With rev-vdW-DF2, we obtain for the band of the rock of CH3 bonded to C (mixed with the twist of CH2 bonded to C and Si; wag of CH2 bonded to C and Si; the higher in wavenumber of 2 such; one mode per cell) at the reacting site before the step O-H* + O-Si(nPr)Cl2* → (O)2Si(nPr)Cl* + HCl (earlier: Si(nPr)Cl3 binds at O-H and loses Cl as HCl) on amorphous SiO2 surface with 4.1 OH groups per nm² (1.5 nm² surface cell) (remark: not checked against measurements; one small patch, and a learned potential made the glass) a surface-normal component of the infrared intensity per cell of 0.0 km/mol.